DFT results

r²SCAN gives an O atom (bonded to 3 In; to 2 In and 1 Zn without the defect; 2.65 Å from the defect) at interstitial H (charge -1; as H on metal; nearest metals Zn at 1.6 Å, Zn at 1.7 Å, In at 2.6 Å, In at 2.7 Å and In at 3.5 Å) in amorphous 3:1:1 indium-gallium-zinc oxide (remark: such values missed their lab check; a learned potential made the glass; usually not the lowest form at this charge; includes a lasting rearrangement of the glass) a NQCC C_Q for ¹⁷O of 5.13 MHz and a quadrupole asymmetry parameter η of 0.35.
HSE06 on r²SCAN geometries gives an O atom (bonded to 2 Ga and 1 Zn; 2.75 Å from the defect) at interstitial H (charge -1; as H on metal; nearest metals Zn at 1.6 Å, In at 1.8 Å, Ga at 2.5 Å, Zn at 3.0 Å and In at 3.2 Å) in amorphous InGaZnO4 quenched at 270 K/ps (remark: such values missed their lab check; a learned potential made the glass; usually not the lowest form at this charge) a NQCC C_Q for ¹⁷O of 5.13 MHz.
LAK on r²SCAN geometries predicts that an O atom (bonded to 3 In; 3.41 Å from the defect) at an O vacancy (charge +2; the missing O was bonded to 3 In and 1 Ga; nearest metals Ga at 2.1 Å, In at 2.2 Å, In at 2.6 Å, In at 2.6 Å and Ga at 3.3 Å) in amorphous ternary oxide containing indium and gallium in a mole ratio of 2 to 1 (remark: such values missed their lab check; a learned potential made the glass) has a NQCC C_Q for ¹⁷O of 5.10 MHz.
LAK on r²SCAN geometries predicts that an O atom (bonded to 3 In and 1 Zn at 2.10 to 2.19 Å) in amorphous 2:2:1 indium-gallium-zinc oxide (pristine structure from quench run 8) (remark: such values missed their lab check; a learned potential made the glass) has a NQCC C_Q for ¹⁷O of 1.33 MHz.
HSE06 on r²SCAN geometries predicts that an O atom (bonded to 1 In, 1 Ga and 2 Zn; 2.99 Å from the defect) at an O vacancy (charge 0; the missing O was bonded to 3 In and 1 Zn; nearest metals Zn at 1.7 Å, In at 1.8 Å, In at 2.2 Å, In at 2.6 Å and Zn at 3.5 Å) in amorphous 2:1:1 indium-gallium-zinc oxide (remark: such values missed their lab check; a learned potential made the glass; the sign means little, as η is near 1) has a NQCC C_Q for ¹⁷O of 2.77 MHz.
LAK on r²SCAN geometries gives an O atom (bonded to 2 In and 2 Zn; 2.90 Å from the defect) at an O vacancy (charge +2; the missing O was bonded to 2 In and 1 Zn; nearest metals In at 2.3 Å, In at 2.4 Å, Zn at 2.8 Å, In at 2.8 Å and In at 3.1 Å) in amorphous In-Ga-Zn oxide (In:Ga:Zn = 2:1:2) (remark: such values missed their lab check; a learned potential made the glass) a NQCC C_Q for ¹⁷O of 3.12 MHz.
HSE06 on r²SCAN geometries gives an O atom (bonded to 1 In, 1 Ga and 1 Zn; 2.28 Å from the defect) at interstitial H (charge -1; as a hydroxyl; nearest metals Zn at 2.5 Å, In at 2.6 Å, Zn at 2.6 Å, Zn at 2.9 Å and Zn at 3.0 Å) in amorphous In-Ga-Zn oxide (In:Ga:Zn = 1:1:2) (remark: such values missed their lab check; a learned potential made the glass; it may ionize in a larger cell; metals trap two of the electrons, and in HSE06 such forms are almost never as stable as charge +1; includes a lasting rearrangement of the glass) a NQCC C_Q for ¹⁷O of 5.06 MHz.
LAK on r²SCAN geometries predicts that an O atom (bonded to 2 In and 2 Zn at 2.01 to 2.15 Å) in amorphous ternary oxide containing indium and zinc in a mole ratio of 1 to 3 (pristine structure from quench run 4) (remark: such values missed their lab check; a learned potential made the glass) has a NQCC C_Q for ¹⁷O of -1.45 MHz.